Calculations on BaCuTeO6 in P-31m with MS-PBEl (remark: doubtful: it includes the strain energy of another functional's geometry) yield an energy relative to the ordered P312 structure of 218.5 meV per atom.
Calculations on Ti5Ni3 in P4/mmm with r2SCAN yield a density of states N(E) averaged over approximately EF ± 0.2 eV of 0.973 states/eV per atom.